DFT results

Formula & Symmetry & System & Method & Remark & Critical engineering shear strain at the stress peak [%] \\
\hline
ZnO & P6₃mc & WZ, (0001)[2-1-10] shear loading, other σ_ij = 0 & PBEsol & not checked against measurements & 26.7 \\